1T-HfS2, Br atom occupying a S lattice site, with the pure elements as reservoirs | rev-vdW-DF2 with HSE06 band edges (remark: not checked against measurements) | formation energy with the Fermi level at midgap: -0.12 eV | energetically most favorable charge state, Fermi level halfway between VBM and CBM: 1 e
GaSb (F-43m), interstitial copper at the 30° Shockley partial with an gallium core, Burgers vector 1/6⟨112⟩, line along ⟨110⟩, glide plane (111), core structure: glide set, with its core atoms paired along the line, one defect per 17.3 Å of line | r2SCAN (remark: this method missed its lab check in Si; includes the potential of a charged line, which depends on the cell) | binding energy to the dislocation in charge state +1 (positive = attractive): 0.49 eV
initially adsorbate-free Mo(110) slab with F added at an areal density of 21.5 nm⁻², recoil ejection of F from the surface, kick along the outward normal to the F atom, which has 1 F-Mo bond to the surface and is outermost, 0.84 nm² cell at 0 K, one trajectory after a recoil of 5.745 eV | r2SCAN molecular dynamics | mag. moment on the F (atomic spheres, 7.48 fs): 0.03 Bohr magnetons | mag. moment on the F (atomic spheres, 17.17 fs): 0.27 Bohr magnetons | mag. moment on the F (atomic spheres, 30.45 fs): 0.45 Bohr magnetons | mag. moment on the F (atomic spheres, 44.56 fs): 0.54 Bohr magnetons
protonolysis reaction SiHCl(NH2)2(g) + NH3(g) → SiH(NH2)3(g) + HCl(g) | ωB97X-D3(BJ) | S(TS) − ΣS(isolated starting reactants) at 298 K and 1 bar for step 2 of 2 on the singlet path: -159.9 J/(mol K) | change in zero-point energy from the free reactants to the transition state of step 2 of 2 on the singlet surface: -2.8 kJ/mol
a-SiO2 carrying 1.4 free OH nm⁻², top Si atom (originally bonded to 4 O) carrying 2 SCH3 (the surface has 2 H on its O atoms), 1.45 nm² cell | r2SCAN+rVV10 (remark: a state may be metastable; another Si also takes a fifth neighbour, which the equation doesn't show; one patch of a glass that a learned potential made; the site is in a strained three-membered ring; the surface is metastable, as it has a lower form) | Bader charge on Si: 3.08 e | sum of the Bader charges of the ligands: -1.36 e | Si atom outward displacement: 1.00 Å | shortest bond length between the Si atom and the surface: 1.63 Å | number of surface bonds retained by the Si atom: 1
scission of surface-bound HCOOH into surface-bound HCO and OH on Ru(0001) predosed with O to 9.8 atoms/nm², 1.02 nm² cell | rev-vdW-DF2 (remark: the barrier may be too high, as the path starts above the reactants' lowest state; the layer rearranges into a higher form than its reference, and a lower one may exist) | carbon-oxygen distance in the activated complex (bond being broken): 2.09 Å | modulus of the imaginary harmonic frequency of the transition structure on a rigid slab: 195 1/cm | net atomic Bader charges summed over the adsorbate in the transition state: -0.56 e | change in forward activation energy on including zero-point energy: -0.07 eV
Al2O3 film on the In0.5Ga0.5As(110) substrate, Ga atom (bonded to 3 As at 2.40 to 2.42 Å; 2.6 Å from the defect's centre; 1.4 Å into the In0.5Ga0.5As from the interface) at an As dangling bond (backed by two Ga and one In) with added F (charge 0; 0.9 Å into the In0.5Ga0.5As from the interface) in a stack | PBEsol ΔSCF on HSE06 geometries (remark: atoms' shifts narrowly missed their lab check; one small model of the interface; the alloy is an ordered stand-in) | defect-induced shift in the Ga 2p binding energy of the same atom: -0.14 eV | contribution of initial-state effects to the gallium 2p XPS shift compared with the same atom without the defect: 0.04 eV | screening part of the defect-induced Ga 2p core-level shift (same atom, with vs. without the defect): -0.18 eV
protonolysis reaction SiF4(g) + HBr(g) → SiBrF3(g) + HF(g) | ωB97X-D3(BJ) | Si-Br bond length in the first product (bond formed by the reaction): 2.16 Å | BO_Mayer(Si–Br) of the new bond in product 1: 1.27 | q_Hirshfeld(Si) in product 1: 0.56 e | H-F bond length in the second product (bond formed by the reaction): 0.93 Å | Mayer bond order of the new H-F bond in the second product: 0.97